DFT results

formula; space group; system; method; remark; result
FeMnSi; P3m1; neutral missing Mn atom (8-fold site), 36-atom cell; optPBE-vdW; "not the ground state; doubtful: the moment doesn't fit the electron count, so bands are partly filled on this k-mesh"; "net spin magnetisation per cell 11.14 μ_B; largest atomic spin magnetic moment 2.387 μ_B"
FeO6Sb2; P42/mnm; (100)-oriented surface, 9.4 Å film; LDA; -; net spin moment 0.47 μB per atom